First-principles data

a-InGaZnO4 model prepared by cooling at 3 K/ps, O atom (bonded to 2 In and 2 Zn; 3.24 Å from the defect) at interstitial H (charge +1; as a hydroxyl; nearest metals Ga at 2.5 Å, Zn at 2.7 Å, Zn at 2.7 Å, In at 2.8 Å and Zn at 2.8 Å) by r2SCAN (remark: not checked against measurements; a learned potential made the glass; without the cell's charged background, about 0.2 eV higher per unit of positive charge; with the core hole its sign may differ) → O 1s BE shift (initial state only) vs. mean O BE of the defect-free film -0.08 eV, initial-state chemical shift of the O 1s XPS binding energy from the same atom's defect-free value -0.03 eV